Simulation summary

Substitutional niobium on the hafnium site (Nb_Hf) in monoclinic HfO2 (charge -1, spin 1, about C1 symmetry, nucleus: Hf with 7 O at 2.04 to 2.27 Å, 3.41 Å from the atom with the most spin, mean of 2 alike) was studied in HSE06 (remark: hardly checked against measurements for such a metal; the isotropic part lacks core polarization), where its smallest-magnitude principal value of the ¹⁷⁷Hf hyperfine tensor equals 5.37 MHz, its ¹⁷⁷Hf principal hyperfine coupling constant (middle by magnitude) equals 5.74 MHz and its principal component of A(¹⁷⁷Hf) with the largest absolute value equals 5.87 MHz.